formula, case, method, remark, result
"methyl-terminated amorphous SiO2 with residual OH (2.8 Si-CH3 and 1.4 OH per nm²), a model of SiOCH", "reaction EtOH → OEt* + H* (by O-H scission, opening one of the surface's Si-O bonds; EtOH = ethanol), 1.45 nm² cell, gas at 10 Pa", transition-state theory on r2SCAN+rVV10, this method missed its lab check on sticking probabilities; one patch of a glass that a learned potential made; the slab may have a lower form, "Arrhenius activation energy of the surface reaction starting from the adsorbed state at 250 °C 0.80 eV; log10(A / s⁻¹) for the reaction from the adsorbed state at 250 °C 11.6; log10 of the first-order rate constant for reaction of the adsorbed species, in s⁻¹, at 250 °C 3.9; log10 of the back-reaction rate constant in s⁻¹ at 250 °C 3.9; log10(forward TOF / s⁻¹) at 250 °C, without the back reaction -1.7"
Se-substitutional H in freestanding ML 1T-ZrSe2, -, HSE, "such sites, shapes and spins missed their lab check", "M_tot (spin only, q = +1) 0.0 μB; dNN(H–Zr), q = +1 2.32 angstrom; QB(H) at q = +1 -0.66 e"
dissociation of gas-phase GeF⁺ into Ge⁺ and F, -, ωB97M-V//ωB97X-D3(BJ), not checked against measurements, dissociation energy at 0 K 5.51 eV
"OH adsorbed on Si(100)-(2×1), with one OH and one H on each dimer, and every OH on the same side of the row", "coverage 0.85 per nm², reacted: its O on 2 Si, inserted into a surface bond, and in the surface 1 Si-Si bond opened", rev-vdW-DF2//r2SCAN+rVV10, "not checked against measurements; electrons probably enter the slab's conduction band, so it's sensitive to the cell and method; other products may be lower", "reaction energy for chemisorption from the gas, with reaction at the surface (negative = exothermic) -2.97 eV"